DFT results

(0001) surface of β-Si₃N₄ bearing 6.0 NH₂ and 6.0 NH per square nanometer, band of the wag of NH2 bonded to Mo (mixed with the torsion of NH2 bonded to Mo; one mode per cell) at the reacting site after the step N-MoF5* + NH3 → N-MoF4(NH2)* + HF (earlier: MoF6 binds at N-H and loses F as HF; one surface proton had also moved), lateral cell size 1.5 nm²
functional: PBEsol
remark: such values missed their lab check in r2SCAN+rVV10; the product may have lower forms
vibrational frequency in the harmonic approximation: 626 cm^-1

monoclinic HfO₂(1̄11) ALD starting surface with 2.3 terminal hydroxyls and 2.3 bridging hydroxyls (OH) per nm², reaction O-H* + WF6 → O-WF5* + HF (first ligand exchange), 1.31 nm² slab cell
functional: transition-state theory on HSE06-D3(BJ)//r²SCAN+rVV10
remark: r2SCAN+rVV10 missed its lab check on barriers; other bonds change too
log10(k/s⁻¹) from the adsorbed state at 100 °C: 2.2
log10(k/s⁻¹) from the adsorbed state at 200 °C: 4.5
log10(k/s⁻¹) from the adsorbed state at 300 °C: 6.1
log10(k/s⁻¹) from the adsorbed state at 400 °C: 7.2

H₂* → 2 H* on CO-precovered Ru(0001) (5.9 CO/nm²), simulation cell of 1.02 nm² in the surface plane
functional: RPBE//rev-vdW-DF2
energy barrier for the surface reaction from the adsorbed initial state: 0.06 eV
reverse activation energy relative to the separately adsorbed products: 0.65 eV
apparent activation energy relative to the gas-phase reactant: -0.03 eV
ΔE_TS relative to the clean surface (gas-phase reference for both): 0.22 eV

unterminated 4H-SiC(112̄0) surface, N atom (bonded to 2 C and Si, and to Si of the surface) of intact adsorbed SiMe3(NMe2), surface coverage 0.93 nm⁻²
functional: r²SCAN ΔSCF on r²SCAN+rVV10 geometries
remark: its lab check passed, but had no case like this; at best metastable, as a reacted form is lower
N 1s binding energy (referenced to the vacuum level of the adsorbate-free surface, calibrated to one measured line): 405.47 eV

clean (111) surface of Cu, reaction F* + SiMe3* → SiMe3F (ligand's removal by a reducing agent's fragment; following SiMe3F → SiMe3* + F*; the grafted Si is bonded to three Cu of the surface), 0.88 nm² slab cell
functional: r²SCAN+rVV10
Bader charge of reacting Si (TS): 2.52 e
Bader charge of reacting F (TS): -0.82 e

monoclinic ZrO2 in P21/c, La on Zr's site next to interstitial H, charge -2
functional: r²SCAN
net Bader charge of one oxygen atom located 1.9 Å from the centre of the defect: -1.28 e
net Bader charge of one oxygen atom located 2.1 Å from the centre of the defect: -1.29 e
net Bader charge of one zirconium atom located 2.7 Å from the centre of the defect: 2.59 e
net Bader charge of one oxygen atom located 2.7 Å from the centre of the defect: -1.36 e
average Bader charge of 2 O atoms 2.8 Å from the defect center: -1.29 e
net Bader charge of one oxygen atom located 2.9 Å from the centre of the defect: -1.31 e

bare Pd(111), ordered monolayer of the phosphonic acid C6H7O3P (R-PO(OH)2 → RPO3H* + ½ H2, R = phenyl), 4.36 molecules per nm², 2 per cell
functional: optB88-vdW on rev-vdW-DF2 geometries
remark: this kind of calculation missed its lab check; r2SCAN+rVV10's magnetism here may be an artefact; such changes were mostly too negative; noisy by about 0.05 eV; without spin, though the layer may be magnetic
work-function modification Δϕ due to the coating: -1.75 eV

amorphous In-Ga-Zn oxide (In:Ga:Zn = 1:1:2), Ga atom (bonded to 4 O; 3.42 Å from the defect) at interstitial H (charge -1; as H on metal; nearest metals Zn at 1.6 Å, In at 1.9 Å, Ga at 2.5 Å, Ga at 3.0 Å and Ga at 3.4 Å)
functional: r²SCAN
remark: such values missed their lab check; a learned potential made the glass; usually not the lowest form at this charge; includes a lasting rearrangement of the glass; the sign means little, as η is near 1
gallium-71 quadrupolar coupling C_Q: 10.4 MHz
quadrupolar asymmetry: 0.97

AlN (aluminum nitride), vacancy–B complex (VAl–BAl), charge -1, spin 1, about C1 symmetry, nucleus: Al with 4 N at 1.87 to 1.93 Å, 3.02 Å from the atom with the most spin
functional: r²SCAN on HSE06 geometries
remark: the isotropic part lacks core polarization
²⁷Al Fermi contact coupling A_iso: -13.7 MHz
b(²⁷Al) = (A_∥ − A_iso)/2: 0.38 MHz

polar Pca2₁ HfO₂ with cation-site fractions of 3.12% Sc and 3.12% V, zero pressure, one Hf₃₀ScVO₆₄ SQS
functional: r²SCAN+rVV10
remark: not checked against measurements
a: 5.241 Å
b lattice parameter: 5.008 Å
c-axis lattice constant: 5.039 Å

polar orthorhombic (Pca21) HfO₂ with Gd on 12.5% of the cation sites and compensating vacancies on 3.12% of the O sites, (111) layer biaxially strained by 0%, one Hf₂₈Gd₄O₆₂ quasirandom cell, no configurational averaging
functional: r²SCAN+rVV10
mass density: 10.065 g/cc
effective infrared-active mode frequency: 288 cm^-1

cassiterite (SnO₂), In–Al complex (InSn–AlSn), charge -1, spin 1/2, about Cs symmetry, nucleus: Sn with 6 O at 2.05 to 2.07 Å, 4.83 Å from the atom with the most spin
functional: HSE06
integrated spin magnetization in the atom's Voronoi volume: 0.000 electrons

rock-salt MgO with 1 Al for Mg and 1 Li for Mg in 16 formula units, lowest arrangement found, stress-free, space group I4/mmm, pseudocubic axes a ≤ b ≤ c
functional: r²SCAN+rVV10
remark: this method missed its lab check
frequency of the soft mode polarized along a: 384 cm^-1
soft-mode frequency ω_s in the b direction: 384 cm^-1
soft-mode wavenumber along c: 229 cm^-1
soft-mode fraction of the ionic dielectric tensor component ε_ion,aa: 0.26
soft-mode fraction of the ionic dielectric constant along b: 0.26
proportion of the ionic dielectric response along c arising from the soft phonon: 0.17

IrCp(CO)2 adsorbed on Ir(111) precovered with 5.6 NH per nm², simulation cell of 1.61 nm² in the surface plane
functional: RPBE//rev-vdW-DF2
remark: the same calculation in rev-vdW-DF2 missed its lab check on clean surfaces; the layer rearranges into a lower form than its reference; an adsorbate's ring lies on the surface, and has nearly left its metal; the layer has a lower arrangement that the search missed; the search may have missed a lower arrangement of the layer; it binds differently on the clean surface
ΔE_ads relative to the clean surface (positive = weaker adsorption): 1.02 eV

GaN (gallium nitride), F–Ca complex (FN–CaGa), charge 0, spin 1/2, about C1 symmetry, nucleus: Ca with 1 F at 2.18 Å and 3 N at 2.21 to 2.24 Å, part of the defect, 3.12 Å from the atom with the most spin
functional: HSE06
remark: this charge is never the stable one
⁴³Ca nuclear quadrupole coupling constant: -1.87 MHz
η_EFG: 0.84
integrated spin magnetization in the atom's Voronoi volume: 0.078 electrons
s-projected spin magnetization within the atom's PAW sphere: 0.012 electrons
N_p↑ − N_p↓ in the atom's PAW sphere: 0.005 electrons
N_d↑ − N_d↓ in the atom's PAW sphere: 0.018 electrons

elementary step *Al(CH₃CH(CH₂)CH₃)(acac) → *Al(CH₃CH(CH₂)CH₃) + *acac on the Al/Ru termination of RuAl(110), acac: acetylacetonate
functional: rev-vdW-DF2
remark: this method puts whole depositions too far uphill
ΔE_rxn (species adsorbed separately): 0.57 eV

dissociative (e,2e) ionization of gas-phase Cr(CO)₅(PF₃) to CO⁺ and neutral Cr(CO)₄(PF₃)
functional: ωB97M-V//ωB97X-D3(BJ)
remark: not checked against measurements
0 K thermochemical limit for the reaction: 15.92 eV

Ga substituting for Ni in amorphous Ni₅₅W₄₅, mean of the per-site values
functional: RPBE on r²SCAN geometries
remark: not checked against measurements; a learned potential made the glass; some hops end in hardly any well; only 2 sites gave a value; sites were chosen for an easy hop of the host's atom
jump barrier into an adjacent nickel vacancy: 0.80 eV

orthorhombic PtSi (platinum silicide) in Pnma, MnP prototype, b < a < c setting, [001] tensile loading, other stresses relaxed to zero
functional: r²SCAN
remark: in r2SCAN the structure is unstable, or nearly so, even before it's strained
relative change in volume ΔV/V_0 under 12.5% tensile strain: 4.2 %
relative change in volume ΔV/V_0 under 13.1% tensile strain: 4.3 %

WOF₄* dissociation into WF₄* and O* on the Si-terminated (112) surface of tetragonal WSi₂ with 7.2 preadsorbed H atoms per nm², simulation cell of 1.24 nm² in the surface plane
functional: rev-vdW-DF2
remark: this method missed its lab check on clean surfaces' barriers; DFT didn't follow the whole path; it binds differently on the clean surface; the clean surface's value is doubtful
ΔE_TS relative to the clean surface (gas-phase reference for both): -0.13 eV

the reaction Si3H8* → SiH3SiHSiH3* + H* on Ni/Si-terminated NiSi(111) precovered with 1.3 iPr-amd per nm², 1.54 nm² cell, iPr-amd: N,N'-diisopropylacetamidinate
functional: harmonic transition-state theory on RPBE//rev-vdW-DF2
remark: a lower path, on which other bonds change too, may exist
log10 of the reactive sticking probability at 300 °C, assuming no blocking by the layer: -17.3

Al(CH3)2 adsorbed on Al-terminated θ-CuAl2(001) precovered with 3.8 (Cp) per nm², simulation cell of 1.83 nm² in the surface plane
functional: RPBE//rev-vdW-DF2
remark: the same calculation in rev-vdW-DF2 missed its lab check on clean surfaces; the surface itself rearranges; an adsorbed state may be short-lived; the search may have missed a lower arrangement of the layer
formation energy with Al(s), CH₄(g) and H₂(g) as reference states: 2.48 eV

rhombohedral Bi₂Se₃, Cl substituting for Se (ClSe), 6c site, 3-fold coordinated by bismuth, average site–Bi distance 2.85 Å
functional: r²SCAN+rVV10 with HSE06 band edges + a hydrogenic model with r²SCAN's band mass
remark: spin-orbit coupling matters here, and is left out; this method missed its lab check
transition level ε(1+/0) measured from the VBM: 0.81 eV
transition level ε(1+/0) measured down from the CBM: 0.00 eV

dried a-SiO₂ with strained, exposed Si atoms and 1.4 free OH groups per nm², Mo atom (bonded to 12 C, and to Si of the surface) of intact adsorbed Mo(C6H6)2, surface coverage 0.69 nm⁻²
functional: HSE06 ΔSCF on r²SCAN+rVV10 geometries
remark: its lab check passed, but had no case like this; one small patch, and a learned potential made the glass; the surface is metastable, as it has a lower form; its calibration, in a metal, may not carry over; less sure for a transition metal in a compound
Mo 3d5/2 binding energy (referenced to the vacuum level of the adsorbate-free surface, calibrated to one measured line): 234.37 eV